Calculated properties

At the MS0 level, Mg$_2$InBi [P4/mmm] shows a mean density of states in a window of roughly ±0.4 eV centred on E$_F$ of 0.383 states/eV per atom.

According to PBEsol, the (100) Y$_4$SiSe$_3$ surface [I4/mmm] (film 14.3 angstroms in thickness) has a work function of 3.04 eV.

At the PBEsol+D3(BJ) level, a neutral vacant Ga site in MgGaAlO$_4$ [C2/m] (cell size N$_{atoms}$ = 42) shows a net magnetic moment of the simulation cell (spin only) of 2.999 Bohr magnetons and a maximum spin magnetic moment on a single atom of 0.456 Bohr magnetons.

According to WC, a neutral vacant Rh site (site 2 of 3) in Rh$_5$NiIn$_6$ [P2/m] (relative to the pure elements, supercell of 24 atoms) (remark: doubtful: it includes the strain energy of another functional's geometry) has an energy of formation of 0.80 eV.

According to PBEsol, a neutral vacant Ti site (site 1 of 2) in HfZr$_2$Ti$_3$N$_6$ [P2/m] (relative to the pure elements, supercell of 24 atoms) has an energy of formation of 2.79 eV.

According to HSE06, Ag substituting for Hg in HgCr2Se4 [I41/amd] (1 in 4) has a ΔE$_{sub}$ of 0.60 eV.

According to r2SCAN, the (110) surface of Ti2Pt2GaSb [I-42d] (10.7 Å film) has an avg. NN distance r$_{NN}$ of 2.547 Å, a film thickness (nucleus to nucleus) of 9.174 Å and a smallest interatomic separation of 2.491 Å.

At the r2SCAN+SOC level, Pb substituting for Mg in Mg2Sc3Cu [P4/mmm] (1 in 8) shows a mean density of states in a window of roughly ±0.4 eV centred on E$_F$ of 0.840 states/eV per atom.

At the HSE06 level, a neutral Pd self-interstitial in Y$_4$Pd$_3$Cu [Pmm2] (relative to the pure elements, supercell of 32 atoms) (remark: doubtful: it includes the strain energy of another functional's geometry) shows an energy of formation of -0.29 eV.

According to PET-OMat-S (machine-learned potential), Mn$_2$Fe$_3$Ge$_3$ [R$\bar{3}$m] has a G$_{Hill}$ of 93.73 GPa, a VRH Young's modulus of 244.4 GPa, a highest Γ-point phonon frequency of the simulation cell of 307.4 cm^-1, a Mn$_5$Ge$_3$–Fe$_5$Ge$_3$ mixing energy (Im$\bar{3}$m endmembers as reference) of -19.07 meV/atom, a VRH Poisson's ratio of 0.303 and a longitudinal wave velocity of the polycrystalline aggregate of 6.141 km s⁻¹.

At the r2SCAN level, Sn-site Pd in LiNbO3-type ZnSnO$_3$ (substituted fraction x = 1/8) shows a ΔE$_{sub}$ of 4.49 eV.

According to DSH, a neutral Ca self-interstitial in Sr$_2$CaP$_4$ [Cc] (cell size N$_{atoms}$ = 28) has a computed widest band gap in the vicinity of the Fermi level of 0.958 eV and a computed highest occupied to lowest unoccupied eigenvalue gap of 0.958 eV.

At the r2SCAN level, a neutral vacant Sc site in ordered Sc$_{0.375}$In$_{0.375}$Al$_{0.25}$N [P3m1] (relative to the pure elements, supercell of 32 atoms) shows an energy of formation of 9.62 eV.

According to OFR2, Cd-site Er in rocksalt CdS (substituted fraction x = 1/16) (remark: doubtful: it includes the strain energy of another functional's geometry) has a ΔE$_{sub}$ of -3.34 eV.

At the optB88-vdW level, Sr-site Ba (site 1 of 2) in LiSr$_3$Ru$_2$O$_9$ [P$\bar{3}$] (substituted fraction x = 1/9) (remark: doubtful: it includes the strain energy of another functional's geometry) shows a ΔE$_{sub}$ of 0.17 eV.

At the PBEsol level, P substituting for O (next to 4 Y) in Y6MoO12 [R-3] (1 in 36) shows a computed widest band gap in the vicinity of the Fermi level of 1.388 eV and a computed highest occupied to lowest unoccupied eigenvalue gap of 0.000 eV.

At the HISS+SOC level, ordered Cd$_{0.75}$Zn$_{0.25}$S$_{0.125}$Se$_{0.875}$ [P3m1] shows a computed widest band gap in the vicinity of the Fermi level of 1.852 eV and a computed highest occupied to lowest unoccupied eigenvalue gap of 1.852 eV.

At the MS0 level, As substituting for Se (site 1 of 3) in Ga8Se3S5 [P1] (1 in 6) (remark: doubtful: it includes the strain energy of another functional's geometry) shows a ΔE$_{sub}$ of 1.94 eV.

At the r2SCAN+rVV10 level, Ba$_5$Co$_5$O$_{14}$ [P$\bar{3}$m1] shows a maximum spin magnetic moment on a single atom of 2.894 Bohr magnetons.

At the PBEsol level, Ga-site Pb in YPt$_4$GaAl$_2$ [R$\bar{3}$m] (substituted fraction x = 1/4) shows a ΔE$_{sub}$ of 2.96 eV.

According to PBEsol, a film with its surfaces parallel to the (110) planes of GdHg (~13 Å thick, outermost Gd replaced by La) has a mean density of states in a window of roughly ±0.2 eV centred on E$_F$ of 1.143 states/eV per atom, a near-E$_F$ spin polarization of 6.00 % and a maximum spin magnetic moment on a single atom of 7.205 Bohr magnetons.

According to r2SCAN, the (010) TlNi$_3$O$_6$ surface [C2/m] (film 16.9 angstroms in thickness) has an avg. NN distance r$_{NN}$ of 1.937 Å, a film thickness (nucleus to nucleus) of 15.36 Å and a smallest interatomic separation of 1.775 Å.

At the TM level, neutral antisite Nb on the Ru sublattice (8-fold site) in Nb$_2$Ru$_3$Al [P4/mmm] (relative to the pure elements, supercell of 24 atoms) (remark: doubtful: it includes the strain energy of another functional's geometry) shows an energy of formation of -0.28 eV.

According to r2SCAN, a neutral Se self-interstitial in PdNi$_5$Se$_8$ [I$\bar{4}$m2] (cell size N$_{atoms}$ = 28) has a mean density of states in a window of roughly ±0.4 eV centred on E$_F$ of 0.545 states/eV per atom.